DFT results

When Zr2N (I41/amd) (+4.5% biaxial strain in the (001) plane) is calculated with rev-vdW-DF2, the average volume per atom is 17 Å³/atom.